DFT results

Task: estimate the TPSS result for cubic PbZrO3 [Pm-3m].
Answer: theoretical smallest direct gap 2.441 eV